Calculations on Sn2Ac5O12 in No. 12 with r²SCAN yield an orbital-resolved DOS at EF for Ac 6d (eV⁻¹ per Ac atom) of 0.039, an orbital-resolved DOS at EF for Ac 5f (eV⁻¹ per Ac atom) of 0.075, an orbital-resolved DOS at EF for Sn 5s (eV⁻¹ per Sn atom) of 0.001, an orbital-resolved DOS at EF for Sn 5p (eV⁻¹ per Sn atom) of 0.005 and an orbital-resolved DOS at EF for O 2p (eV⁻¹ per O atom) of 0.76.
Calculations on Rh2Sr3O7 in No. 68 with r²SCAN yield a first-neighbor distance r(Rh–O) of 1.98 Å and a first-neighbor distance r(Sr–O) of 2.42 Å.
With r²SCAN, we obtain for InAuAgSr in No. 160 a C_abs/V of a small sphere in water (400–700 nm) of 36 μm²/μm³ and a C_abs/V of a small sphere in water (700–1350 nm) of 5.4 μm²/μm³.
With r²SCAN, we obtain for YCa3 in No. 129 a logarithmic derivative of the magnetic moment with respect to volume of 0.75 and a K of 21.4 GPa.